{"compound": "Rh(100) surface under thermal ALD of Rh with Rh(CH2CHCH2)3, O3 and H2 supplied in turn", "system": "doses: 10 Pa for 2 s then 100 Pa for 10 s then 100 Pa for 10 s, with 5 s purges", "method": "a mean-field microkinetic model on optB88-vdW//rev-vdW-DF2 (worse than guessing on published processes)", "remark": "this model missed its lab check; the precursor already loosens a ligand as it lands; the model has no sink for the precursor's carbon, so any that stays limits growth; no sign that the precursor is stable; saturation is unsure, as dense layers rebuild the surface", "ALD process window, max. temperature (50–400 °C scanned) [°C]": 400}